DFT results

Within r2SCAN, CaSO₃ [P2₁/m, No. 11] is found to have an elastic constant (C11) of 160 GPa, an elastic constant (C12) of 44.4 GPa, an elastic constant (C13) of 44.7 GPa, an elastic constant (C22) of 149 GPa, an elastic constant (C23) of 33.1 GPa and an elastic constant (C33) of 128 GPa. Within r2SCAN, Pd₃Cu₃In₂ [Pmmm, No. 47] is found to have an elastic constant (C44) of 72.3 GPa, an elastic constant (C55) of 65.3 GPa and an elastic constant (C66) of 72.6 GPa. CuScSnS₃ [P2₁/m, No. 11] was studied in r2SCAN, where its elastic constant (C11) equals 100 GPa, its elastic constant (C12) equals 18.8 GPa, its elastic constant (C13) equals 30.4 GPa, its elastic constant (C22) equals 109 GPa, its elastic constant (C23) equals 28.2 GPa and its elastic constant (C33) equals 83.8 GPa. Cu₃BSe₄ [I-42m, No. 121] was studied in r2SCAN, where its elastic constant (C11) equals 108 GPa, its elastic constant (C12) equals 75.5 GPa, its elastic constant (C13) equals 69.9 GPa, its elastic constant (C33) equals 119 GPa, its elastic constant (C44) equals 36.4 GPa and its elastic constant (C66) equals 43.1 GPa. Within r2SCAN, 211 MAX phase V₂AlC is found to have an elastic constant (C11) of 354 GPa, an elastic constant (C12) of 87.6 GPa, an elastic constant (C13) of 111 GPa, an elastic constant (C33) of 347 GPa and an elastic constant (C44) of 158 GPa. C6H6Cl2FeN2S2 [C2/c] was studied in r2SCAN+rVV10, where its elastic constant (C44) equals 3.5 GPa, its elastic constant (C55) equals 18.0 GPa, its elastic constant (C66) equals 3.7 GPa, its elastic constant (C15) equals -11.7 GPa, its elastic constant (C25) equals 2.1 GPa and its elastic constant (C35) equals -2.9 GPa. Within r2SCAN, Ti₂Mn₄Ga₃ [C2/m, No. 12] is found to have an elastic constant (C46) of 19.6 GPa. Ba3ZnNb2O9 [P-3m1] was studied in r2SCAN, where its elastic constant (C11) equals 260 GPa, its elastic constant (C12) equals 98.4 GPa, its elastic constant (C13) equals 84.3 GPa, its elastic constant (C33) equals 278 GPa, its elastic constant (C44) equals 60.2 GPa and its elastic constant (C14) equals 20.0 GPa. CaYMn₂O₆ [Pmc2₁, No. 26] was studied in r2SCAN+U, where its elastic constant (C11) equals 272 GPa, its elastic constant (C12) equals 151 GPa, its elastic constant (C13) equals 148 GPa, its elastic constant (C22) equals 286 GPa, its elastic constant (C23) equals 126 GPa and its elastic constant (C33) equals 265 GPa. Within r2SCAN, BaLa₃In₂ [Pm, No. 6] is found to have an elastic constant (C46) of 0.3 GPa. La2Ag2In [Cmmm] was studied in r2SCAN, where its elastic constant (C11) equals 95.5 GPa, its elastic constant (C12) equals 49.8 GPa, its elastic constant (C13) equals 49.0 GPa, its elastic constant (C22) equals 89.4 GPa, its elastic constant (C23) equals 39.9 GPa and its elastic constant (C33) equals 52.5 GPa. RhTi₂Te₄ [C2/m, No. 12] was studied in r2SCAN, where its elastic constant (C11) equals 128 GPa, its elastic constant (C12) equals 43.9 GPa, its elastic constant (C13) equals 34.8 GPa, its elastic constant (C22) equals 115 GPa, its elastic constant (C23) equals 45.7 GPa and its elastic constant (C33) equals 115 GPa. Within r2SCAN+rVV10, CrTa2Se6 [C2/m] is found to have an elastic constant (C44) of 33.1 GPa, an elastic constant (C55) of 32.3 GPa, an elastic constant (C66) of 24.4 GPa, an elastic constant (C15) of 10.8 GPa, an elastic constant (C25) of 6.6 GPa and an elastic constant (C35) of 24.5 GPa. Sr₃LaSb₃ [Cc, No. 9] was studied in r2SCAN+rVV10, where its elastic constant (C46) equals 0.0 GPa. Within r2SCAN+rVV10, C₆H₉NO₅S [P2₁, No. 4] is found to have an elastic constant (C46) of -0.9 GPa. Within r2SCAN, Ni₃Cu₂Zn₂ [C2/m, No. 12] is found to have an elastic constant (C46) of 4.2 GPa. Within r2SCAN, Hf₃InN [Cmcm, No. 63] is found to have an elastic constant (C11) of 283 GPa, an elastic constant (C12) of 95.1 GPa, an elastic constant (C13) of 111 GPa, an elastic constant (C22) of 198 GPa, an elastic constant (C23) of 111 GPa and an elastic constant (C33) of 247 GPa. Zr₄SnC₂S [P-6m2, No. 187] was studied in r2SCAN, where its elastic constant (C11) equals 269 GPa, its elastic constant (C12) equals 80.1 GPa, its elastic constant (C13) equals 94.8 GPa, its elastic constant (C33) equals 279 GPa and its elastic constant (C44) equals 111 GPa. Y₂Cu₃Ga₆ [P-62m, No. 189] was studied in r2SCAN, where its elastic constant (C11) equals 154 GPa, its elastic constant (C12) equals 61.2 GPa, its elastic constant (C13) equals 74.5 GPa, its elastic constant (C33) equals 121 GPa and its elastic constant (C44) equals 30.6 GPa. ZrCo₅Ga₇ [Imm2, No. 44] was studied in r2SCAN, where its elastic constant (C44) equals 75.9 GPa, its elastic constant (C55) equals 69.3 GPa and its elastic constant (C66) equals 74.3 GPa. Within r2SCAN+rVV10, C12H18MoN6O3 [R-3] is found to have an elastic constant (C11) of 24.2 GPa, an elastic constant (C12) of 7.1 GPa, an elastic constant (C13) of 18.1 GPa, an elastic constant (C33) of 32.0 GPa, an elastic constant (C44) of 10.5 GPa and an elastic constant (C14) of 2.5 GPa. Within r2SCAN+rVV10, PtIn₂Bi₂Se₂ [C2/m, No. 12] is found to have an elastic constant (C11) of 96.0 GPa, an elastic constant (C12) of 42.3 GPa, an elastic constant (C13) of 43.2 GPa, an elastic constant (C22) of 81.2 GPa, an elastic constant (C23) of 33.5 GPa and an elastic constant (C33) of 106 GPa. C₈H₉BrOS [P-1, No. 2] was studied in r2SCAN+rVV10, where its elastic constant (C45) equals -1.9 GPa, its elastic constant (C46) equals -1.0 GPa and its elastic constant (C56) equals -1.9 GPa. Ca₂LaAu₂ [P4/mbm, No. 127] was studied in r2SCAN, where its elastic constant (C11) equals 76.9 GPa, its elastic constant (C12) equals 47.3 GPa, its elastic constant (C13) equals 37.9 GPa, its elastic constant (C33) equals 53.9 GPa, its elastic constant (C44) equals 22.0 GPa and its elastic constant (C66) equals 22.4 GPa. K₂Si₄O₉ [P-1, No. 2] was studied in r2SCAN, where its elastic constant (C11) equals 69.1 GPa, its elastic constant (C12) equals 11.2 GPa, its elastic constant (C13) equals -4.3 GPa, its elastic constant (C22) equals 45.2 GPa, its elastic constant (C23) equals 18.8 GPa and its elastic constant (C33) equals 58.1 GPa. PbSbF7 [P-1] was studied in r2SCAN+rVV10, where its elastic constant (C11) equals 83.6 GPa, its elastic constant (C12) equals 26.5 GPa, its elastic constant (C13) equals 18.0 GPa, its elastic constant (C22) equals 82.9 GPa, its elastic constant (C23) equals 29.0 GPa and its elastic constant (C33) equals 55.1 GPa. YBiO4 [P2/c] was studied in r2SCAN, where its elastic constant (C11) equals 281 GPa, its elastic constant (C12) equals 80.8 GPa, its elastic constant (C13) equals 105 GPa, its elastic constant (C22) equals 211 GPa, its elastic constant (C23) equals 88.6 GPa and its elastic constant (C33) equals 251 GPa. Within r2SCAN, LaYNiPd [Amm2] is found to have an elastic constant (C44) of 24.8 GPa, an elastic constant (C55) of 35.4 GPa and an elastic constant (C66) of 26.4 GPa. Within r2SCAN+rVV10, Y5Mn2Te2 [Cmcm] is found to have an elastic constant (C44) of 44.5 GPa, an elastic constant (C55) of 38.6 GPa and an elastic constant (C66) of 35.1 GPa. Within r2SCAN, Zr₂VB₆ [P6/mmm, No. 191] is found to have an elastic constant (C11) of 585 GPa, an elastic constant (C12) of 63.3 GPa, an elastic constant (C13) of 119 GPa, an elastic constant (C33) of 428 GPa and an elastic constant (C44) of 230 GPa. stannite CuZn₂InS₄ was studied in r2SCAN, where its elastic constant (C11) equals 101 GPa, its elastic constant (C12) equals 63.4 GPa, its elastic constant (C13) equals 64.1 GPa, its elastic constant (C33) equals 102 GPa, its elastic constant (C44) equals 45.2 GPa and its elastic constant (C66) equals 43.0 GPa. Within r2SCAN+rVV10, Sn4TeS3 [Pm] is found to have an elastic constant (C11) of 36.6 GPa, an elastic constant (C12) of 30.2 GPa, an elastic constant (C13) of 17.0 GPa, an elastic constant (C22) of 76.8 GPa, an elastic constant (C23) of 16.0 GPa and an elastic constant (C33) of 52.5 GPa.